First-principles data

DFT (LDA) gives MgTa2Se2S2 (Pnnm) (remark: doubtful: the gap is so narrow that the bands may be inverted) a directionally averaged hole effective mass (harmonic mean) of 0.631 mₑ.

DFT-r2SCAN gives SrSiO<sub>3</sub> (R-3m, no. 166) (remark: doubtful: two programs disagree under PBEsol) a directionally averaged hole effective mass (harmonic mean) of 1.380 mₑ.

DFT-r2SCAN gives YScS3 (Cmcm) a directionally averaged hole effective mass (harmonic mean) of 0.572 mₑ and a median optical transition energy of 5.235 eV.

rev-vdW-DF2 gives Sn<sub>3</sub>Se<sub>2</sub>S<sub>4</sub> (P-1, no. 2) a directionally averaged hole effective mass (harmonic mean) of 0.704 mₑ.

DFT-PBEsol predicts that Pb<sub>8</sub>Mg<sub>2</sub>Te<sub>5</sub>SSe<sub>4</sub> (Amm2, no. 38) (remark: doubtful: the gap is so narrow that the bands may be inverted) has a directionally averaged hole effective mass (harmonic mean) of 0.212 mₑ.

vdW-DF-C09 predicts that AgAuAl<sub>2</sub>O<sub>4</sub> (P-6m2, no. 187) has a directionally averaged hole effective mass (harmonic mean) of 0.497 mₑ.

DFT (LDA) gives CsYSnCl<sub>6</sub> (P312, no. 149) (remark: doubtful) a directionally averaged hole effective mass (harmonic mean) of 5.329 mₑ.

DFT-r2SCAN predicts that Ba<sub>2</sub>Bi<sub>2</sub>O<sub>2</sub>Te<sub>3</sub> (C2/m, no. 12) has a directionally averaged hole effective mass (harmonic mean) of 0.338 mₑ.

DFT-PBEsol gives Ca<sub>3</sub>HfZr<sub>2</sub>N<sub>6</sub> (C2/m, no. 12) a directionally averaged hole effective mass (harmonic mean) of 0.387 mₑ, a Hill-averaged shear modulus G<sub>H</sub> of 134.7 GPa, a Young's modulus (Voigt–Reuss–Hill average) of 322.3 GPa, a polycrystalline Poisson's ratio ν (Hill average) of 0.196 and a polycrystalline longitudinal sound velocity of 7.671 km s⁻¹.

DFT-HSE06 predicts that SbAs<sub>3</sub>N<sub>4</sub>O<sub>4</sub> (P1, no. 1) (remark: doubtful) has a directionally averaged hole effective mass (harmonic mean) of 2.167 mₑ.

DFT-r2SCAN predicts that Rb<sub>2</sub>CaZn<sub>2</sub>S<sub>4</sub> (C2/m, no. 12) (remark: doubtful) has a directionally averaged hole effective mass (harmonic mean) of 1.033 mₑ.

DFT-PBEsol predicts that ordered InP<sub>0.75</sub>As<sub>0.25</sub> (P3m1, no. 156) (remark: doubtful: the gap is so narrow that the bands may be inverted) has a directionally averaged hole effective mass (harmonic mean) of 0.081 mₑ.

DFT-r2SCAN predicts that BaOsF6 (R-3m) (remark: doubtful) has a directionally averaged hole effective mass (harmonic mean) of 8.008 mₑ.

DFT-r2SCAN predicts that MgCdZnS3 (Imm2) has a directionally averaged hole effective mass (harmonic mean) of 0.541 mₑ.

TASK predicts that a sheet of SnS2 (R-3m) (2 layers) has a directionally averaged hole effective mass (harmonic mean) of 0.543 mₑ.

SG4 predicts that Ca<sub>2</sub>Zr<sub>3</sub>O<sub>8</sub> (C2/m, no. 12) (remark: doubtful) has a directionally averaged hole effective mass (harmonic mean) of 2.043 mₑ.

DFT (LDA) predicts that a sheet of WMoSeTe<sub>3</sub> (Pmn2<sub>1</sub>, no. 31) (1 layer) has a directionally averaged hole effective mass (harmonic mean) of 0.579 mₑ.

DFT-r2SCAN predicts that KRbAg2O4 (Amm2) (remark: doubtful) has a directionally averaged hole effective mass (harmonic mean) of 3.955 mₑ.

rVV10 predicts that a sheet of Ge2PtSe2Te2 (C2/m) (1 layer) has a directionally averaged hole effective mass (harmonic mean) of 0.386 mₑ.

r2SCAN+rVV10 predicts that a sheet of SrInBF6 (P1) (1 layer) (remark: doubtful) has a directionally averaged hole effective mass (harmonic mean) of 2.305 mₑ.

DFT-PBEsol predicts that beta-NaS (P6<sub>3</sub>/mmc, no. 194) (remark: doubtful) has a directionally averaged hole effective mass (harmonic mean) of 0.893 mₑ.

DFT-r2SCAN predicts that Na<sub>2</sub>CaMgBr<sub>6</sub> (R3, no. 146) has a directionally averaged hole effective mass (harmonic mean) of 1.023 mₑ.

DFT (LDA) predicts that NaLiZnTe<sub>2</sub> (P3m1, no. 156) has a directionally averaged hole effective mass (harmonic mean) of 0.325 mₑ.

DFT-HSE06 gives ordered Mg<sub>0.5</sub>Zn<sub>0.5</sub>Se (Cmmm, no. 65) a directionally averaged hole effective mass (harmonic mean) of 0.653 mₑ.